Crystal  Space group  System  Method  Remark  Result  measured
YCoGaGe2  I4mm, no. 107  (100) surface  RPBE  -  barrier to splitting gaseous H2 in RPBE 0.18 eV; barrier to splitting adsorbed H2 in RPBE 0.03 eV; adsorption energy of whole H2 in RPBE -0.39 eV; energy of H2's fragments side by side in RPBE -0.48 eV  -
La–VO pair (threefold O site) in HfO2 at Δμ(O) = −2 eV  -  -  Ours   (r2SCAN, Freysoldt)  Fermi level 2 eV below the conduction edge  formation energy 3.90 eV  -
Cs3Rh4Zn2As6  I4/mmm, no. 139  -  r2SCAN+rVV10  -  net magnetic moment 0.00 μB/atom  -
BaRuO5  R32, no. 155  -  r2SCAN+rVV10  -  formation energy -1.47 eV/atom  -
Hf in CHA-type silica with 0 Ge  -  -  r2SCAN-D4  -  binding of H2O 87.4 kJ/mol; binding of CH3CN 109 kJ/mol; density 1.79 g/cm³; largest sphere that passes 3.5 Å  -
YAlF6  R-3m, no. 166  -  r2SCAN  -  net magnetic moment 0.00 μB/atom  -
RbBaH3  R-3, no. 148  -  r2SCAN+U, at the ground state's structure  -  estimated depth of Eu²⁺'s 5d level below the conduction band 0.72 eV  -
Y2O2BrCl  P4mm, no. 99  -  r2SCAN  -  formation energy -3.32 eV/atom  -
GdMg2  P6_3/mmc, no. 194  -  r2SCAN  -  density 4.28 g/cm³; energy above competing phases -13 meV/atom; cohesive energy 2.59 eV/atom; states at Fermi level 0.93 per eV per atom  -
layered α-LiAlO2  -  -  DD-r2SCANH  -  calculated band gap 10.75 eV  -
Mg2Zn5Ge4TeO18  P3, no. 143  -  PBEsol  -  formation energy -1.72 eV/atom  -
MgO: MgO with 1 B and 1 N added, and 2 Mg and 1 O removed, in charge state −2, structure a31b03  -  -  Ours   (PBEsol)  -  energy from the start -0.73 eV  -
spinel CdAl2S4  -  hydrogen at an interstitial site (H_i)  the study of a defect (r2SCAN+rVV10, against HSE06's band edges)  -  defect's formation energy in mid-gap, under the growth that favours it 1.78 eV  -
NaNi2MnO6  C2, no. 5  -  r2SCAN+U  -  energy above competing phases 34 meV/atom  -
alpha-ThCl4  -  -  HSE06  -  calculated band gap 5.40 eV  -
cation-first Zn2Cd2STe3-on-GaSb heterojunction at a strain of +0%  -  -  HSE06 with PBE spin-orbit shift and PBE potential alignment  positive if it keeps its carrier in the second material  valence band offset 1.09 eV; conduction band offset -0.240 eV  -
SrCeTa2O8  C2, no. 5  -  HSE06  -  calculated band gap 3.12 eV  -
LiCuSnF6  P312, no. 149  -  r2SCAN  -  volume 11.8 Å³/atom  -
Tl2BiCu3Se4  P2_1/m, no. 11  element: Cu, temperature: 600, vacancies: 0  PET-MAD corrected by r2SCAN+rVV10, by classical dynamics  -  log tracer diffusion coefficient of Cu (or its upper limit) at 600 K in the perfect crystal -5.08 log₁₀ of cm²/s; log10 of Cu's ionic conductivity (or its upper limit) at 600 K in the perfect crystal, in dynamics under a potential corrected by DFT -0.17 S/cm; activation energy of Cu's diffusion in the perfect crystal, in dynamics under a potential corrected by DFT 0.13 eV  -
rocksalt BaSe  Fm-3m, no. 225  -  r2SCAN  -  density 4.89 g/cm³; energy above competing phases -338 meV/atom; cohesive energy 4.67 eV/atom  density = 5.02 g/cm³ (B1), cohesive energy = 191 kcal/mol (298 K)
CsRb3Zn2O4  Cm, no. 8  -  PBE  -  density 4.64 g/cm³; energy above competing phases 42 meV/atom; cohesive energy 3.00 eV/atom  -
MnO on ZnO-covered Ag(100)  -  -  VASP (PBE+U)  -  work function 3.52 eV; ordering energy -9.39 meV; film's stress -5.69 N/m; work of separation 0.354 J/m²  -
Cs2CaF4  I4/mmm, no. 139  -  HSE06  -  calculated band gap 8.30 eV  -
GdCuO2  R-3m  -  r2SCAN, with faces that PET-OMat relaxed and DFT didn't  -  formation energy of a 5 nm particle, from slabs that a learned potential alone relaxed -2.405 eV per atom  -
MgCdF4  P2/c, no. 13  -  r2SCAN  -  volume 12.6 Å³/atom  -
ZrPdAu  I4mm  -  r2SCAN+rVV10  -  density 12.32 g/cm³; energy above competing phases -30 meV/atom; cohesive energy 5.51 eV/atom; states at Fermi level 0.38 per eV per atom  -
Ba2PdSb  Fm-3m, no. 225  (311) surface, different surface termination  r2SCAN  -  surface energy 0.19 J/m2  -
W12HgC11  P-6m2  (0001) surface, another cut  r2SCAN  -  surface energy 1.50 J/m2  -
MgZnSnO4  Imma, no. 74  -  r2SCAN  -  calculated least direct gap 2.81 eV  -
rhombohedral double perovskite Ba2BiSbO6  -  -  r2SCAN  -  density 7.41 g/cm³; energy above competing phases -42 meV/atom; cohesive energy 4.83 eV/atom  -
Si: the Si(001) surface with 2 Ge and 3 H added, structure 4d82d3  -  -  Ours   (PBEsol)  -  energy from the start -0.87 eV  -
CdSb2O4  C2/m  -  r2SCAN+D4  -  volume 16.1 Å³/atom  -